Nb4TaAlMo2 (P4/mmm)
functional: PET-OMat-S (machine-learned potential)
energy of mixing from Nb2AlMo and Nb2TaMo in the Fm-3m structure: -30.30 meV/atom

Ga4CdO7 (C2/c), Ni dopant on a Ga site (site 2 of 2), 1 of 8 replaced
functional: r²SCAN
lattice constant a: 12.93 Å
lattice constant b: 9.085 Å
lattice constant c: 5.592 Å
mean distance from the doped site to its 4 nearest neighbours: 1.849 Å
change in volume per atom: -0.018 %

ZnCdMg2Te4 (R3m), (11-20) surface, 11.2 Å thick film
functional: r²SCAN
electron affinity: 3.3 eV

LaAcS4 (Cm)
functional: HSE06
electron effective mass: 0.54 electron masses

RuSn (Pm-3m), (110) surface, 18.1 Å film
functional: HSE06
remark: doubtful: the k-mesh, or the interpolation on it, may be too coarse
work function: 4.7 eV

Ag5HfMg4 (P4/mmm), (101) surface, 12.5 Å thick film
functional: PBEsol
work function: 3.9 eV

Sc2ZnO4 (Fd-3m)
functional: HSE06
formation energy: -3.1 eV per atom

Ga4Zr8CN3 (P-3m1), neutral missing Zr atom (site 1 of 4), 48-atom host supercell
functional: HSEsol
density of states within about 0.4 eV of the Fermi level: 0.291 states/eV per atom

BiScO3 (Pnma), (100) surface, 8.8 Å thick film
functional: SOGGA
ionization energy: 5.5 eV

BaLaCuS2Se (Cmcm), neutral Cu-on-S antisite, 36-atom cell, from the pure elements
functional: r²SCAN
formation energy: 5.4 eV

Ga2Zr2Hf (P4/mbm), Sn dopant on a Ga site, 1 of 12 replaced
functional: vdW-DF3-opt1
remark: doubtful: it includes the strain energy of another functional's geometry
substitution energy: 0.1 eV

Ag2Ti3 (I4/mmm), Zn dopant on an Ag site, 1 of 18 replaced
functional: r2SCAN+SOC
remark: doubtful: the cells may differ in a second way, such as a distortion that only some of them made, so their differences needn't come from the stated change
density of states within about 0.4 eV of the Fermi level: 0.998 states/eV per atom